Within rev-vdW-DF2, the ALD surface step RhCl(CO)₂* + B* → Rh(CO)₂* + BCl* on Rh(111) with 23.8 nm⁻² of preadsorbed B (periodic surface cell of 1.01 square nanometres) (remark: the layer has a lower arrangement that the search missed; the barrier may be too high, as the path starts above the reactants' lowest state; the surface itself rearranges; the layer rearranges into a lower form than its reference) is found to have a d(Rh–Cl) at the transition state for the bond being cleaved of 2.56 Å, a Cl-B bond length in the transition state (forming bond) of 2.54 Å, a ν‡ (magnitude of the imaginary frequency, fixed slab) of 120 cm-1, a total net Bader charge of the adsorbed species in the TS geometry of -0.09 e and a ZPE correction to the forward barrier of -0.01 eV.